At the r2SCAN meta-GGA level, Al1 Dy1 Pt1 [Pnma, no. 62] (remark: 4f moments left out) shows a net spin moment of 0.00 μ_B/atom.
According to r2SCAN meta-GGA, Ho4 Ni1 Rh3 [Pmmm, no. 47] (remark: 4f moments left out) has a net spin moment of 0.00 μ_B/atom.
At the r2SCAN meta-GGA level, anti-PbCl2-type Cs2Se shows a net spin moment of 0.00 μ_B/atom.
According to r2SCAN meta-GGA, Sc5MgCo4 [R-3m] (remark: the magnetic order is undecided) has a net spin moment of 0.11 μ_B/atom.
At the r2SCAN+rVV10 level, GeAs4Se8 [F-43m] shows a net spin moment of 0.00 μ_B/atom.
At the r2SCAN meta-GGA level, Br1 N1 Sr2 [R-3m, no. 166] shows a net spin moment of 0.00 μ_B/atom.
According to r2SCAN meta-GGA, Ag1 Rh1 S2 [P2_1/m, no. 11] has a net spin moment of 0.00 μ_B/atom.
At the r2SCAN meta-GGA level, Al1 In1 Sr1 [Pnma, no. 62] shows a net spin moment of 0.00 μ_B/atom.